Computed values

exchange reaction VOCl₃(g) + Al(C₂H₅)₃(g) → VO(C₂H₅)Cl₂(g) + Al(C₂H₅)₂Cl(g); PBE0-D3(BJ) on a saddle from the learned potential OrbMol-v2 (remark: not checked against measurements; DFT didn't confirm this saddle); TS electronic energy relative to the isolated reactants (singlet surface, step 2 of 2): -51.7 kJ/mol
reaction of PtCl₂(CO)₂ with PH₃ to form Pt(PH₂)Cl(CO)₂ and HCl in the gas phase; r²SCAN-D4 on a saddle from the learned potential OrbMol-v2 (remark: not checked against measurements; DFT didn't confirm this saddle); TS electronic energy relative to the isolated reactants (singlet surface, step 1 of 2): 9.0 kJ/mol; TS electronic energy relative to the isolated reactants (singlet surface, step 2 of 2): 61.7 kJ/mol